compound & space group & system & theory & remark & result & experiment \\
\hline
In-Zn-O in the amorphous phase (In:Zn at. ratio 1:5) & - & O atom (bonded to 1 In and 3 Zn at 1.94 to 2.20 Å), sample 1, generated by quenching, no defect introduced & HSE06 on r²SCAN geometries & such values missed their lab check; a learned potential made the glass & ¹⁷O QCC (C_Q) -2.78 MHz & - \\
molybdenum & Im3̄m & free-standing (110) nanofilm (thickness 0.67 nm), slab of 3 atomic layers, ordered F adlayer (7.1 atoms/nm²) on the top surface & PBEsol on rescaled r²SCAN geometries & this method missed its lab check on elements' work functions & average work function of the top and bottom surfaces 5.01 eV & - \\
gaseous GeF4(AsH3) & - & - & PBE0-D3(BJ) & - & d(Ge-F), centre to ligand 1.691 Å; d(Ge-As), centre to ligand 3.521 Å; partial charge on the central Ge from IAO population analysis 2.01 e; net Bader charge on the Ge center 2.72 e & - \\
freestanding (100)-oriented Hf₀.₅Zr₀.₅O₂ thin film 8 cation layers thick, cut from the ferroelectric orthorhombic Pca2_1 phase & - & c as the polar axis, Hf layers alternating with Zr layers, each surface carrying 2 adsorbed H₂O per 26 Å² & r²SCAN+rVV10 & not checked against measurements & effective coordination number (ECoN) of cation layer 1 from the positive polar face 6.6; effective coordination number (ECoN) of cation layer 2 from the positive polar face 6.7; effective coordination number (ECoN) of cation layer 3 from the positive polar face 6.8; effective coordination number (ECoN) of cation layer 4 from the positive polar face 6.8; effective coordination number (ECoN) of cation layer 5 from the positive polar face 6.8; effective coordination number (ECoN) of cation layer 6 from the positive polar face 6.8 & - \\
substrate-free ZrO₂ film 6 cation layers thick, cut parallel to the (001) plane of the monoclinic P21/c crystal & - & εxx = εyy = +3%, clean slab & PBEsol on r²SCAN+rVV10 geometries & not checked against measurements & E_surf (mean of both faces, relative to the equally strained crystal) 1.53 J m⁻²; ΔE vs. unstrained bulk m-phase (P21/c) 537.8 meV per cation; bulk energy difference ΔE (equally strained parent crystal minus unstrained monoclinic P21/c) 84.4 meV per cation; abs(E_vac(top face) − E_vac(bottom face)) 0.00 eV & - \\
cobalt monosilicide(110) surface & P2₁3 & outer planes as cut: CoSi/Si/Si/CoSi at depths of 0.0/0.6/1.0/1.6 Å & RPBE//rev-vdW-DF2 & not checked against measurements & vacuum work function 4.69 eV & CoSi (P213): work function 4.87 eV (polycrystal) \\
gas-phase reaction SnH3(iPr) → SnH4 + propene & - & - & transition-state theory on CCSD(T)//PBE0-D3(BJ) & not checked against measurements & log10 of the high-pressure-limit unimolecular rate constant k∞ in s⁻¹ at 200 °C -25.4; log10 of the high-pressure-limit unimolecular rate constant k∞ in s⁻¹ at 300 °C -18.6; log10 of the high-pressure-limit unimolecular rate constant k∞ in s⁻¹ at 400 °C -13.8 & - \\
clean C54-TiSi₂(001) slab & - & Al atom (bonded to 3 C, and to Si and Ti of the surface) of intact adsorbed AlEt3, coverage = 0.64/nm2 & r²SCAN on r²SCAN+rVV10 geometries & the thin slab distorts; the surface is metastable, as it has a lower form & Bader charge on Al in the ground state 2.18 e; final-state Bader charge of Al, including the core-hole charge 1.60 e; screening electrons gained by the adsorbate with the core hole (Bader count, which overstates charge transfer) 1.10 & - \\